- alpha-cristobalite SiO₂ (101) surface carrying 4.9 × 10¹⁴ single silanols/cm², band of the rock of CH3 bonded to C (mixed with the C-C stretch of CH3 bonded to C; symmetric N-C stretch of CH2 bonded to C and N; the 3rd highest in wavenumber of 7 such; one mode per cell) at the reacting site after the step O-H* + Hf(NEt2)4 → O-Hf(NEt2)3* + HNEt2, 1.6 nm² surface cell: r2SCAN+rVV10 (remark: such values missed their lab check in r2SCAN+rVV10; the product may have lower forms) harmonic wavenumber 891 1/cm
- β-Si₃N₄(0001) covered with NH₂ (6.0 nm⁻²) and NH (6.0 nm⁻²), loss peak (mostly the scissor of NH2 bonded to Si) in the infrared difference spectrum (after less before, reacting groups only, field normal to the surface, 20 cm-1 line width) of the step N-H* + SiMe3Cl → N-SiMe3* + HCl, 1.5 nm² surface cell: r2SCAN+rVV10 (remark: such values missed their lab check in r2SCAN+rVV10; the product may have lower forms) harmonic wavenumber 1530 1/cm
- ruthenium(0001) carrying a quarter monolayer of oxygen in hcp hollows, (2×2), band of the antisymmetric C-H stretch of CH3 bonded to N (the 2nd highest in wavenumber of 3 such; 2 modes per cell) at the reacting site after the step Hf(NMe2)4 → Hf(NMe2)3* + NMe2*, 1.0 nm² surface cell: r2SCAN+rVV10 (remark: such values missed their lab check in r2SCAN+rVV10; the product may have lower forms) intensity-weighted ⟨ν̃_harm⟩ 2994 1/cm, anharmonicity-corrected wavenumber (Morse model) 2863 1/cm, harmonic frequency ω of the deuterated analog (D for H) 2216 1/cm
- clean (110) surface of molybdenum, band of the bend of CH bonded to two C and Ru (mixed with the C-C stretch of CH bonded to two C and Ru; the highest in wavenumber of 6 such; 2 modes per cell) at the reacting site after the step RuCp2 → Ru(C5H5)* + C5H5*, 1.1 nm² surface cell: r2SCAN+rVV10 (remark: such values missed their lab check in r2SCAN+rVV10; the product may have lower forms) intensity-weighted ⟨ν̃_harm⟩ 1445 1/cm, harmonic frequency ω of the deuterated analog (D for H) 1325 1/cm
- hydroxylated m-HfO₂(1̄11) surface (OH coverage: 2.3 nm⁻² terminal, 2.3 nm⁻² bridging), band of the Zr-O stretch of OH bonded to Hf and Zr (mixed with the bend of OH bonded to Hf and Zr; one mode per cell) at the reacting site after the step O-H* + ZrCl4 → O-ZrCl3* + HCl, 1.3 nm² surface cell: DFT (PBEsol) (remark: such values missed their lab check in r2SCAN+rVV10; the product may have lower forms; less sure, as it couples to atoms that were held) harmonic wavenumber 588 1/cm
- bare silicon (001) surface with a 2×1 reconstruction, band of the bend of SiH bonded to B, C and two Si (the higher in wavenumber of 2 such; one mode per cell) at the reacting site after the step BH3(g) → BH2* + H* (at the two atoms of one dimer (bare Si and bare C)), 2.4 nm² surface cell: rev-vdW-DF2 (remark: the product may have lower forms) harmonic wavenumber 641 1/cm
- hexagonal GeO₂, Al_Ge–P_Ge center, charge 0, C1 symmetry, local vibrational mode: the 11th highest of 12, in a phonon gap: r2SCAN meta-GGA (remark: its lab check passed, but had no case like this; may lie within the host's longitudinal optical band) harmonic wavenumber 348 1/cm, ¹⁸O-labelled mode wavenumber in the harmonic approximation (label replacing one ¹⁶O at 1.73 Å from the Al of the defect) 345 1/cm
- hydroxylated α-Al₂O₃(0001) surface with 15.3 bridging OH groups per nm², band of the bend of OH bonded to two Al (the 3rd highest in wavenumber of 4 such; one mode per cell) at the reacting site after the step O-SiMe3* + AlMe3 → O-AlMe2* + SiMe4 (earlier: SiMe3(NMe2) binds at O-H and loses NMe2 as HNMe2), 1.4 nm² surface cell: rev-vdW-DF2 (remark: such values missed their lab check in r2SCAN+rVV10; the product may have lower forms; less sure, as it couples to atoms that were held) harmonic wavenumber 792 1/cm